1. zirconium tritelluride (#11): r²SCAN+rVV10 energy of formation -0.83 eV per atom
2. rhombohedral Bi2Se3 (R-3m): r²SCAN+rVV10 energy of formation -0.44 eV per atom [experimental value: formation enthalpy -33.5 kcal/mol (298 K, high-temperature calorimetry)]
3. iron monoboride (#62): DFT (PBEsol) energy of formation -0.44 eV per atom [experimental value: formation enthalpy -0.377 eV/atom (orthorhombic, 298 K)]
4. Zr$_4$C$_3$ (#12): DFT (PBEsol) energy of formation -0.86 eV per atom
5. LiBi3Te2 (R-3m): r²SCAN+rVV10 energy of formation -0.39 eV per atom
6. Hg$_2$WO$_5$ (#1): r2SCAN meta-GGA energy of formation -1.30 eV per atom
7. Ca$_9$Pd (#148): r2SCAN meta-GGA energy of formation -0.16 eV per atom
8. La$_6$In$_2$B (#225): r2SCAN meta-GGA energy of formation -0.38 eV per atom
9. Mg2Sc3SbS8 (R-3m): HSE06 hybrid DFT energy of formation -1.64 eV per atom
10. Na3Li8Er3O10 (C2/c): r2SCAN meta-GGA energy of formation -2.54 eV per atom
11. CaIr$_5$ (#191): r2SCAN meta-GGA energy of formation -0.06 eV per atom
12. CaPt$_2$AuO$_6$ (#65): r2SCAN meta-GGA energy of formation -1.09 eV per atom
13. Pt$_2$WO$_4$ (#15): r2SCAN meta-GGA energy of formation -1.40 eV per atom
14. La6MgIn (Fm-3m): r2SCAN meta-GGA energy of formation -0.20 eV per atom
15. CaFeSn(PO$_4$)$_3$ (#161): r²SCAN+U energy of formation -2.50 eV per atom
16. HfSn$_2$O$_4$ (#135): r²SCAN+rVV10 energy of formation -2.40 eV per atom